compound; symmetry; case; method; nearest-neighbour distance dNN of Ni (neighbour: As), charge 0 [Å]; magnitude of the Ni displacement from its lattice site for defect charge 0 [Å]; nearest-neighbour distance dNN of Ni (neighbour: As), charge -1 [Å]; magnitude of the Ni displacement from its lattice site for defect charge -1 [Å]
Al8SbAs7; F-43m; Ni_Al defect, ordered alloy, 16e site, 3 As + 1 Sb neighbours at a mean 2.49 Å; DD-RSH-CAM; 2.45; 0.18; 2.47; 0.13